* SrNiO2 in P4/mmm: DFT (r2SCAN) net moment 0.25 μB per atom
* Ni5Ge in C2/m: DFT (r2SCAN) net moment 0.28 μB per atom
* weberite-type Gd3NbO7 in C2221, at 10 gigapascals: DFT-PBEsol net moment 1.91 μB per atom
* Fe2PtPdNi2 in P4/mmm: SCAN net moment 1.38 μB per atom
* Ni5LiP in P4/mmm, [110] axis strained by +4.5%, remaining dimensions unchanged: hybrid DFT (HSE06) (remark: doubtful: the cell isn't fully relaxed) net moment 0.16 μB per atom
* Pr2O2S in P-3m1: DFT (r2SCAN) net moment 0.80 μB per atom
* FeCu2 in Fmmm, (001)-plane biaxial strain: +0.75%: GAM (remark: not the ground state) net moment 0.00 μB per atom
* CoSb2O6 in P-31m: LDA (VWN) net moment 0.33 μB per atom